Calculated properties

- indium gallium phosphide (InGaP2) in R3m, rhombohedral, point defect V_P^0 (site 7 of 8), 48-site supercell: r²SCAN (remark: doubtful: the moment doesn't fit the electron count, so bands are partly filled on this k-mesh) net spin moment of the cell 0.625 μB, largest spin moment on one atom 0.059 μB
- gallium vanadium oxide (GaVO4) in Cmcm, orthorhombic, (1 1 0) face, 9.2 Å thick layer: CHGNet 0.3.0 (machine-learned potential) surface energy 1.3 J/m2